CrB-type niobium monoboride (Cmcm, No. 63) was studied in PBEsol, where its mean density of states in a window of roughly ±0.2 eV centred on EF equals 0.234 states/eV per atom, its average band velocity magnitude at EF equals 5.990 10⁵ m/s, its Drude ħω_p (rms average over x, y and z) equals 4.918 eV and its ρ0λ averaged over transport directions equals 13.71 10⁻¹⁶ Ω m². A15 V3Co was studied in PBEsol, where its mean density of states in a window of roughly ±0.2 eV centred on EF equals 0.769 states/eV per atom, its Hill shear modulus equals 120.0 GPa, its VRH Young's modulus equals 307.1 GPa, its elastic stiffness constant C11 equals 444.0 GPa, its elastic stiffness constant C12 equals 126.3 GPa and its elastic stiffness constant C44 equals 99.35 GPa. Ba2N (dibarium nitride) (R-3m, No. 166) ((0001)-plane biaxial strain: +3%, cell clamped out of plane) was studied in rVV10, where its mean density of states in a window of roughly ±0.2 eV centred on EF equals 0.616 states/eV per atom and its average band velocity magnitude at EF equals 2.790 10⁵ m/s. Within PBEsol, CoCuGa2 (Fm-3m) is found to have a mean density of states in a window of roughly ±0.2 eV centred on EF of 0.521 states/eV per atom, an average band velocity magnitude at EF of 5.708 10⁵ m/s, a Hill shear modulus of 40.22 GPa, a VRH Young's modulus of 111.4 GPa, an elastic stiffness constant C11 of 176.4 GPa and an elastic stiffness constant C12 of 154.4 GPa. beta1-trinickel silicide was studied in PBEsol (remark: doubtful), where its mean density of states in a window of roughly ±0.2 eV centred on EF equals 0.453 states/eV per atom. Ru (ruthenium metal) (at a pressure of 3 GPa) was studied in PBEsol, where its mean density of states in a window of roughly ±0.2 eV centred on EF equals 0.755 states/eV per atom, its average band velocity magnitude at EF equals 7.079 10⁵ m/s, its Hill shear modulus equals 220.6 GPa, its VRH Young's modulus equals 550.9 GPa, its elastic stiffness constant C11 equals 651.2 GPa and its elastic stiffness constant C12 equals 220.9 GPa. In the lab, Ru (P63/mmc) at ambient pressure shows a Young's modulus of 414 GPa (static). In the lab, Ru (hcp, P63/mmc) at ambient pressure shows a shear modulus of 173 GPa (298 K, annealed) and a C12 of 187.8 GPa (single crystal, 298 K). In the lab, Ru (hexagonal, P63/mmc) at ambient pressure shows a C11 of 576.3 GPa (single crystal, 293 K, ultrasonic). Ta2W3 (R-3m, No. 166) was studied in PBE, where its mean density of states in a window of roughly ±0.2 eV centred on EF equals 0.404 states/eV per atom. Within PBE, Nb (niobium metal) is found to have a mean density of states in a window of roughly ±0.2 eV centred on EF of 1.473 states/eV per atom and an average band velocity magnitude at EF of 5.753 10⁵ m/s.